Simulation summary

Calculations on the reaction Si-N + NH3 → Si-NH2 + H-N of one molecule with one Si-N bond in amorphous Si4O5N2 (at one 1.76 Å bond picked as typical, with the attacked Si bonded to 3 O and 1 N, and the leaving N to 3 Si at angles of 111° and 119° to the bond) with r²SCAN on r²SCAN+rVV10 geometries (remark: not checked against measurements; a learned potential made the glass) yield an energy of the unreacted molecule adjacent to the bond vs. the isolated molecule and guest-free glass of 0.19 eV. Calculations on the reaction Si-O + NH3 → Si-NH2 + H-O of one molecule with one Si-O bond in hybrid organosilica glass (SiCOH) with CH2 substituted for one in four bridging oxygens (simulation cell Si32C16O48H32) (scission of a representative 1.62 Å bond, with 4 O around the attacked silicon and 2 Si subtending 144° at the leaving oxygen) with rev-vdW-DF2 on r²SCAN+rVV10 geometries (remark: not checked against measurements; the glass is a bond-switching model) yield an energy of the unreacted molecule adjacent to the bond vs. the isolated molecule and guest-free glass of -0.05 eV.